Simulation summary

With DFT-HSE06, we obtain for an O vacancy near the interface of orthorhombic Hf<sub>0.5</sub>Zr<sub>0.5</sub>O<sub>2</sub>(100) on amorphous Al<sub>2</sub>O<sub>3</sub> (1.0 Å into the amorphous Al2O3 from interface 2, at a site bonded to 2 Al + 1 Zr) (remark: one site in one model; this method missed its lab check) a vertical +1 → 0 transition level above the valence band maximum of orthorhombic Hf<sub>0.5</sub>Zr<sub>0.5</sub>O<sub>2</sub> of 5.05 eV, an energy gained by relaxing the defect in charge state 0 from the geometry of charge state +1 of 1.28 eV, a vertical 0 → +1 transition level above the valence band maximum of orthorhombic Hf<sub>0.5</sub>Zr<sub>0.5</sub>O<sub>2</sub> of 2.34 eV, an energy gained by relaxing the defect in charge state +1 from the geometry of charge state 0 of 1.43 eV and a ΔQ (+1/0) of 4.0 amu^½ Å.
With DFT-HSE06, we obtain for O interstitial (O_i) near the interface, o-Hf<sub>0.5</sub>Zr<sub>0.5</sub>O<sub>2</sub>(100) on a-SiO<sub>2</sub> (0.5 Å into the amorphous SiO2 from interface 2, bonded to 1 O + 1 Zr at charge 0, bonded to 1 Hf + 1 Si + 1 Zr at charge -2) (remark: one site in one model; a metastable level; the defect moves or rebonds away from this site; this method missed its lab check; includes rebonding) a vertical -1 → -2 transition level above the valence band maximum of orthorhombic Hf<sub>0.5</sub>Zr<sub>0.5</sub>O<sub>2</sub> of 3.86 eV, an energy gained by relaxing the defect in charge state -2 from the geometry of charge state -1 of 2.25 eV, a vertical -2 → -1 transition level above the valence band maximum of orthorhombic Hf<sub>0.5</sub>Zr<sub>0.5</sub>O<sub>2</sub> of 0.16 eV, an energy gained by relaxing the defect in charge state -1 from the geometry of charge state -2 of 1.46 eV and a ΔQ (-1/-2) of 6.2 amu^½ Å.